Simulation summary

Ce₁₂CsO₂₄ (P-3m1, trigonal) was studied in DFT (r2SCAN), where its volume equals 14 Å³ per atom.

Within DFT (r2SCAN), Nb4Al4Si7C14 (P3m1) is found to have a volume of 11 Å³ per atom.